Simulation summary

VRuO₄(010) surface (#14) (slab thickness = 4.7 Å) was studied in PBE, where its computed band gap equals 0.00 eV.

Within LDA, a (0001) film of CoNi₂ (~12 Å thick ({111} of the parent cubic lattice), outermost Ni replaced by Cu) is found to have a computed band gap of 0.00 eV.

A sheet of Sb₂Se₂Te (#160) (3L) was studied in HSE06, where its computed band gap equals 0.19 eV.

HfO₂(100) surface (#137) (slab thickness = 5.4 Å) was studied in HSE06@PBE, where its computed band gap equals 4.23 eV. Measurements on bulk HfO2 (phase not stated) find a band gap of 5.8 eV.

W₄Mo₃ (#139) was studied in r2SCAN, where its computed band gap equals 0.00 eV.

Within HSE06@PBE, rock-salt CsCl(001) surface (#225) (slab thickness = 10.4 Å) is found to have a computed band gap of 5.92 eV. When bulk CsCl (Pm-3m) is measured, the band gap is 8.3 eV.

WMo₂Si₆(001) surface (#21) (slab thickness = 19.7 Å) was studied in PBEsol, where its computed band gap equals 0.00 eV.

Within rev-vdW-DF2, YRu₂Si₂(100) surface (#139) (slab thickness = 4.1 Å) is found to have a computed band gap of 0.00 eV.

In₂GaAs₃(100) surface (#44) (slab thickness = 6.3 Å) was studied in PBE, where its computed band gap equals 0.35 eV.

LiCuInGaO₄ (#156) was studied in HSEsol, where its computed band gap equals 1.42 eV.

ordered Ga₀.₅Al₀.₅P₀.₅Sb₀.₅(112̄0) surface (#160) (slab thickness = 8.2 Å) was studied in PBEsol, where its computed band gap equals 0.85 eV.

Within HSE06, ordered InSb₀.₇₅As₀.₂₅ (#215) is found to have a computed band gap of 0.27 eV.

ZrSnS₂Se₂ (#6) was studied in PBE, where its computed band gap equals 0.00 eV.

wurtzite AlAs (P63mc) was studied in PBE, where its computed band gap equals 1.82 eV. Experiment gives AlAs (F-43m) a band gap of 2.16 eV (approximate).

Within HSE06@PBE, a (110) slab of orthorhombic tridymite (SiO₂) (#20) (slab thickness = 4.4 Å) is found to have a computed band gap of 7.28 eV. Experiment gives bulk SiO2 (quartz, P3121) a band gap of 9.0 eV (approximate).

Hf₂PbSi (#31) was studied in PBE, where its computed band gap equals 0.00 eV.